Computed values

1. Al$_4$BeC$_9$Mg$_3$Si$_4$ [Cmcm]: r²SCAN calculated density 3.09 g cm⁻³, decomposition energy (negative if stable) 60 meV per atom, atomisation energy per atom 5.43 eV/atom